* Ag1 C4 In1 N4 (space group P-43m, cubic), 6 GPa: r2SCAN lowest optical phonon at the zone centre (negative if imaginary) -119.9 cm⁻¹, mean electronic relative permittivity 2.406, long-wavelength refractive index (mean over directions) 1.551, birefringence (extraordinary less ordinary index) 0.000
* K1 Se1 (space group P63/mmc, hexagonal): HSE06 lowest optical phonon at the zone centre (negative if imaginary) 38.65 cm⁻¹
* SiGeO4 (space group P1), -0.5% biaxial strain in the (100) plane: r2SCAN lowest optical phonon at the zone centre (negative if imaginary) 65.83 cm⁻¹, mean electronic relative permittivity 2.653, long-wavelength refractive index (mean over directions) 1.629
* Nb1 O4 Y1 (space group P2/c, monoclinic), 2.5 GPa: PBEsol lowest optical phonon at the zone centre (negative if imaginary) 146.7 cm⁻¹, mean electronic relative permittivity 5.008, long-wavelength refractive index (mean over directions) 2.238